Computed values

At the Boltzmann equation in r2SCAN level, monoclinic KCuGeS3 (#15) (temperature: 300) shows an orientationally averaged κ_lat at 300 K from r2SCAN of 1.25 W/(m K), a smallest principal value of the lattice thermal conductivity tensor at 300 K from the Boltzmann transport equation with r²SCAN of 0.49 W/(m K), a κL anisotropy (max/min) at 300 K from the r²SCAN phonon BTE of 3.39, a mean phonon Γ/ω at 300 K (r2SCAN BTE) of 3.08 % and a fraction of the phonon thermal conductivity carried by interband tunneling at 300 K (r2SCAN BTE) of 20.65 %.